1. GaAlP2 [I-42d]: PBEsol on HSE06 bands + spin-orbit coupling directionally averaged electron mobility at 300 K 345.0 cm2/V·s, electron mobility in the ab plane at 300 K 361.9 cm2/V·s, electron mobility μ<sub>e</sub> in the c direction at 300 K 311.1 cm2/V·s, directionally averaged hole mobility at 300 K 151.7 cm2/V·s, in-plane (ab) hole mobility at 300 K 151.4 cm2/V·s, hole mobility along the c axis at 300 K 152.2 cm2/V·s